Computed values

RPBE//rev-vdW-DF2 gives conversion of surface-bound cyclo[C(CH2)CHCHCHCH] to cyclo[C(CH)CHCHCHCH] by O adatoms, with OH* as co-product, on Rh(100) a reaction barrier referenced to the separately adsorbed reactants of 1.53 eV.

RPBE//rev-vdW-DF2 gives conversion of surface-bound cyclo[C(CH3)CH(O)CHCCH] to cyclo[C(CH3)CCCHCH(O)] by O adatoms, with OH* as co-product, on Ir(100) a reaction barrier referenced to the separately adsorbed reactants of 1.47 eV.

optB88-vdW//rev-vdW-DF2 predicts that the reaction MoBr4* + H* → MoBr3* + HBr* on Mo/Si-terminated tetragonal MoSi2(110) (remark: the same calculation in rev-vdW-DF2 missed its lab check; the saddle is only one stage's, and another may be higher; DFT didn't follow the whole path; the saddle is mainly another motion than the bond's breaking) has a reaction barrier referenced to the separately adsorbed reactants of 2.01 eV.

r²SCAN+rVV10//rev-vdW-DF2 gives Al(CH3)3* + ZrCl4* → Al(CH3)3Cl* + ZrCl3* over Al-terminated ZrAl3(110) in the D0_23 structure (remark: the same calculation in rev-vdW-DF2 missed its lab check) a reaction barrier referenced to the separately adsorbed reactants of 1.91 eV.

rev-vdW-DF2 predicts that the reaction ZrCpCl3* + SiCl3* → ZrCpCl2* + SiCl4* on Si-terminated ZrSi2(021) (axes c < a < b) (remark: this method missed its lab check; only an estimate, as no saddle converged; further bonds break past the saddle) has a reaction barrier referenced to the separately adsorbed reactants of 0.68 eV.

r²SCAN+rVV10//rev-vdW-DF2 predicts that the reaction MoH2(EtCp)2* + O* → MoH2(cyclo[C(CH2CH2)CHCHCHCH])(EtCp)* + OH* on Mo(110) precovered with 9.1 O per nm² (A = 1.75 nm²) (remark: the same calculation in rev-vdW-DF2 missed its lab check on clean surfaces' barriers; an adsorbate's ring lies on the surface, and has nearly left its metal) has a reaction barrier referenced to the separately adsorbed reactants of 2.54 eV.

r²SCAN+rVV10//rev-vdW-DF2 predicts that the reaction Hf(CH3)2Cp2* + H* → Hf(CH3)2(Cp)* + CpH* on Si-terminated HfSi(210) (axes b < c < a) (remark: the same calculation in rev-vdW-DF2 missed its lab check; only an estimate, as no saddle converged) has a reaction barrier referenced to the separately adsorbed reactants of 1.01 eV.

RPBE//rev-vdW-DF2 predicts that the reaction Hf(N(CH3)2)3(NH2)* + H* → Hf(N(CH3)2)2(NH2)* + HN(CH3)2* on Hf/N-terminated HfN(100) (remark: a much lower path may exist) has a reaction barrier referenced to the separately adsorbed reactants of 2.39 eV.

rev-vdW-DF2 gives SiH4* + F* → SiH3* + HF* at the Si-terminated (10-12) facet of NbSi2 with 16.3 F per nm² already preadsorbed (A = 1.53 nm²) (remark: this method missed its lab check on clean surfaces' barriers; the surface itself rearranges; it may split as it lands; the layer rearranges into a higher form than its reference, and a lower one may exist; the layer has a lower arrangement that the search missed; may include a further rebuilding of the surface; only an estimate, as no saddle converged) a reaction barrier referenced to the separately adsorbed reactants of 2.79 eV.

r²SCAN+rVV10//rev-vdW-DF2 predicts that the surface reaction CH2CHCO* + O* ⟶ CHCHCO* + OH* on the Ni(111) slab (remark: the same calculation in rev-vdW-DF2 missed its lab check) has a reaction barrier referenced to the separately adsorbed reactants of 1.20 eV.

rev-vdW-DF2 predicts that the reaction Ti(N(CH3)2)2Cl2* + H* → Ti(N(CH3)2)2Cl* + HCl* on Si/Ti-terminated Ti5Si3(0001) (remark: this method missed its lab check; the program warned about an electronic state; the path's real top is probably higher; probably too high; only an estimate, as no saddle converged) has a reaction barrier referenced to the separately adsorbed reactants of 2.85 eV.

RPBE//rev-vdW-DF2 gives AlCl3* + CuI* -> AlCl3I* + Cu* on Al/Cu-terminated η2 CuAl (001) (lattice parameters b < c < a) (remark: the barrier may be too low, as DFT didn't follow the whole path) a reaction barrier referenced to the separately adsorbed reactants of 1.69 eV.